According to r2SCAN meta-GGA, BaSrZn4AlSn3 (I212121) has an energy relative to the composition-weighted average of Ba$_{2}$Zn$_{4}$AlSn$_{3}$ and Sr$_{2}$Zn$_{4}$AlSn$_{3}$ in their P$\bar{4}$m2 forms of 3.650 meV per atom.